First-principles data

Calculations on the recoil ejection of F from the surface of initially clean Ge(100)-p(2×2) (asymmetric dimers) with 4.7 HF/nm² added (outermost F atom with 1 F-Ge bond to the surface, 5.554 eV recoil along the outward surface normal, 1.28 nm² cell, 0 K, single trajectory) with r2SCAN molecular dynamics yield a rise of the F (at 7.55 fs) of 0.53 Å, a rise of the F (at 16.39 fs) of 1.04 Å, a rise of the F (at 26.89 fs) of 1.53 Å, a rise of the F (at 40.39 fs) of 2.04 Å and a rise of the F (at 55.39 fs) of 2.54 Å.